At the LAK on r2SCAN geometries level, a Ga atom (bonded to 4 O at 1.80 to 1.92 Å) in glassy InGaZnO₄ (defect-free, quenched sample 4) (remark: such values missed their lab check; a learned potential made the glass) shows a quadrupole coupling C_Q of ⁷¹Ga of 22.3 MHz.